Computed values

[r²SCAN] Zn6VO16P3 in P1, #1: crystal density = 3.91 g/cm^3, E_hull (compound itself excluded from the hull) = 5 meV/atom, cohesion energy = 4.79 eV/atom
[r2SCAN+rVV10] InSmBa2Se5 in Cmc21, #36: crystal density = 5.73 g/cm^3, E_hull (compound itself excluded from the hull) = -11 meV/atom
[r²SCAN] Sr2NiSi in Amm2: crystal density = 4.01 g/cm^3, E_hull (compound itself excluded from the hull) = 99 meV/atom, cohesion energy = 3.56 eV/atom, Fermi-level density of states = 0.42 per eV per atom
[rev-vdW-DF2] alpha-GeSe in Pnma: crystal density = 5.36 g/cm^3, E_hull (compound itself excluded from the hull) = 7 meV/atom; vs experimental value: density = 5.6 g/cm³